DFT results

Q: What does r2SCAN+rVV10 give for Ni(111) on Zr-ended SrZrO3(010) (orthorhombic perovskite structure)?
A: The spacing is 1.84 Å.

Q: What does r2SCAN+rVV10 give for the Ba(110)/rock salt-structured KCl(001) interface?
A: The spacing is 3.41 Å.

Q: What does r2SCAN+rVV10 give for the Ni(111)/fluorite-structured SrF₂(110) interface?
A: The spacing is 2.31 Å.

Q: What does r2SCAN+rVV10 give for the Ir(001)/Zr-terminated 211 MAX-structured Zr₂SnC(0001) interface?
A: The spacing is 2.35 Å.

Q: What does r2SCAN+rVV10 give for the Co(0001)/calcite-structured CaCO₃(101̄4) interface?
A: The spacing is 2.35 Å.

Q: What does r2SCAN+rVV10 give for the Rh(111)/wurtzite-structured ZnO(101̄0) interface?
A: The spacing is 2.09 Å.

Q: What does r2SCAN+rVV10 give for Al(001) on MoSi-ended Mo3Si(001) (A15 structure)?
A: The spacing is 2.07 Å.

Q: What does r2SCAN+rVV10 give for the Ir(001)/spinel-structured MgGa₂O₄(001) interface?
A: The spacing is 2.15 Å.